a-Hf<sub>2</sub>Si<sub>2</sub>O<sub>5</sub>N<sub>2</sub>, reaction Si-N + HBr → Si-Br + H-N of one molecule with one Si-N bond, at one 1.78 Å bond picked for a low transition state, with the attacked Si bonded to 2 O and 2 N, and the leaving N to 1 Si and 3 Hf at angles of 98°, 112° and 136° to the bond, at the transition state
functional: r2SCAN+rVV10
remark: a learned potential made the glass; other bonds change too; the highest of 2 saddles; a higher saddle may lie on the way
interatomic distance from the attacked Si center to the leaving-group N: 1.92 Å
r(Si_attacked–Br_molecule): 2.76 Å
distance of the transferred hydrogen atom from the molecule's bromine atom: 2.27 Å
interatomic distance between the departing N and the migrating H: 1.05 Å

amorphous SiOCN (hydrogen content 11 at.%, cell composition Si<sub>40</sub>O<sub>40</sub>N<sub>18</sub>C<sub>10</sub>H<sub>14</sub>), reaction Si-N + CH3OH → Si-OCH3 + H-N of one molecule with one Si-N bond, at one 1.75 Å bond picked for a low product, with the attacked Si bonded to 2 O and 2 N, and the leaving N to 3 Si at angles of 125° and 126° to the bond, with the molecule beside it, before it reacts
functional: r2SCAN+rVV10
remark: the glass is a bond-switching model
interatomic distance from the attacked Si center to the leaving-group N: 1.75 Å
r(Si_attacked–O_molecule): 3.51 Å
distance of the transferred hydrogen atom from the molecule's oxygen atom: 0.97 Å
interatomic distance between the departing N and the migrating H: 2.98 Å